Calculated properties

terbium sulfide TbS$_2$ in P2$_1$/c, monoclinic by DFT-r2SCAN => hole effective mass along c 0.20 m0, hole effective mass along b 0.38 m0, hole effective mass along a 7.7 m0
KSrI$_2$Br in Cmcm, orthorhombic by r2SCAN+rVV10 => hole effective mass along c 1.3 m0, hole effective mass along b 2.2 m0, hole effective mass along a 3.0 m0
cerium chromium fluoride CeCrF$_5$ in C2/c, monoclinic by r2SCAN+U => hole effective mass along c 8.1 m0, hole effective mass along b 18 m0
calcium rhodium fluoride CaRhF$_6$ in R$\bar{3}$, rhombohedral by DFT-r2SCAN => hole eff. mass (ab plane) 11 m0, hole effective mass along c 14 m0
rubidium promethium scandium telluride Rb$_3$Pm$_2$ScTe$_6$ in C2/m, monoclinic by r2SCAN+rVV10 => hole effective mass along a 0.36 m0, hole effective mass along b 0.38 m0, hole effective mass perpendicular to the ab plane 2.6 m0
Na4AgAuAs2 in C2/m by DFT-r2SCAN => hole effective mass along c 0.18 m0, hole effective mass along a 1.1 m0, hole effective mass along b 3.0 m0
SnVO(PO$_4$) in P$\bar{1}$, triclinic by r2SCAN+U => m$_h$* (2° from b) 0.81 m0, m* of holes at 8° from the a-axis 12 m0
C$_2$H$_4$K$_2$N$_2$O$_5$ in P2$_1$/c, monoclinic by r2SCAN+rVV10 => hole effective mass at 5° from the normal to the bc plane 6.3 m0, hole effective mass along b 20 m0, hole effective mass at 5 degrees from the crystallographic c direction 36 m0
ScMoO$_4$Cl in C2/m, monoclinic by DFT-r2SCAN => hole effective mass along b 3.6 m0, hole effective mass at 20° from the normal to the bc plane 25 m0, hole effective mass at 20 degrees from the crystallographic c direction 30 m0
CrF$_3$·2H$_2$O in P2$_1$/c, monoclinic by r2SCAN+U+rVV10 => hole effective mass along a 15 m0
KTlBeCl4 in P21/m by r2SCAN+rVV10 => hole effective mass along b 1.0 m0, hole effective mass at 14° from the normal to the ab plane 1.2 m0, m* of holes at 14° from the a-axis 7.3 m0
cesium potassium magnesium hydride CsK$_2$Mg$_3$H$_9$ in R$\bar{3}$m, rhombohedral by DFT-r2SCAN => hole eff. mass (ab plane) 1.2 m0, hole effective mass along c 0.82 m0
Co$_2$(OH)$_3$Br in C2/m, monoclinic by r2SCAN+U => hole effective mass along b 1.4 m0, hole effective mass at 10° from the normal to the bc plane 3.6 m0, hole effective mass at 10 degrees from the crystallographic c direction 4.1 m0
C$_{12}$H$_7$BrN$_2$O$_2$S in P$\bar{1}$, triclinic by r2SCAN+rVV10 => hole mass m$_h$ at 16 degrees from [11$\bar{1}$] 5.3 m0, hole mass m$_h$ at 12 degrees from [101] 28 m0
Rb2CeCu3F12 in Cm by DFT-r2SCAN => hole effective mass along a 44 m0, hole effective mass along b 46 m0
C$_{12}$H$_{19}$BiN$_2$O$_4$S in Pc, monoclinic by r2SCAN+rVV10 => hole effective mass at 6° from the normal to the ab plane 6.1 m0, hole effective mass along b 11 m0, m* of holes at 6° from the a-axis 11 m0
cesium osmium hydride Cs$_3$OsH$_7$ in Fmm2, orthorhombic by DFT-r2SCAN => hole effective mass along b 9.9 m0, hole effective mass along a 15 m0, hole effective mass along c 17 m0
La5FeRe3O16 in P-1 by r2SCAN+U => hole mass m$_h$ at 5 degrees from [1$\bar{1}$1] 4.4 m0, hole mass m$_h$ at 18 degrees from [1$\bar{1}$$\bar{1}$] 5.5 m0, hole mass m$_h$ at 10 degrees from [110] 9.3 m0
CsNiTiOF$_5$ in Imma, orthorhombic by r2SCAN+U => hole effective mass along b 2.1 m0, hole effective mass along a 10 m0
NiCaP4O12 in C2/c, No. 15 by r2SCAN+U => hole effective mass along c 3.0 m0, hole effective mass along b 3.8 m0
SOBr$_2$ in Pca2$_1$, orthorhombic by r2SCAN+rVV10 => hole effective mass along b 5.4 m0, hole effective mass along c 7.8 m0, hole effective mass along a 17 m0
Rb2NbBr6 in I4/mmm by r2SCAN+rVV10 => hole eff. mass (ab plane) 16 m0
CsNaPb2Cl6 in R3 by r2SCAN+rVV10 => hole eff. mass (ab plane) 0.63 m0, hole effective mass along c 0.56 m0
titanium tin tantalum oxide Ti$_2$SnTaO$_8$ in Cmmm, orthorhombic by r2SCAN+U => hole effective mass along a 3.1 m0, hole effective mass along c 7.3 m0
NiCo2AsO6 in R3 by r2SCAN+U => hole eff. mass (ab plane) 7.2 m0, hole effective mass along c 13 m0
CaYGa3O7 in Cmm2 by DFT-r2SCAN => hole effective mass along b 1.6 m0, hole effective mass along a 4.0 m0, hole effective mass along c 14 m0
Na$_2$Y(CO$_3$)$_2$(OH) in C2/c, monoclinic by r2SCAN+rVV10 => hole effective mass along b 17 m0
CsK2TcBr8 in P2/m by r2SCAN+rVV10 => hole effective mass along a 0.021 m0, hole effective mass along b 25 m0, hole effective mass perpendicular to the ab plane 46 m0
CdRhTeO$_6$ in P$\bar{3}$1c, trigonal by DFT-r2SCAN => hole eff. mass (ab plane) 2.8 m0, hole effective mass along c 8.6 m0
CaGdCuTeSe$_2$ in Cmcm, orthorhombic by r2SCAN+rVV10 => hole effective mass along a 0.23 m0, hole effective mass along c 1.3 m0, hole effective mass along b 42 m0
C$_{12}$H$_{13}$CuNO$_3$ in P$\bar{1}$, triclinic by r2SCAN+rVV10 => hole mass m$_h$ at 11 degrees from [1$\bar{1}$1] 2.6 m0, hole mass m$_h$ at 5 degrees from [11$\bar{1}$] 15 m0
C$_{16}$H$_6$O$_{10}$Ti$_2$ in I4$_1$22, tetragonal by r2SCAN+rVV10 => hole effective mass along c 47 m0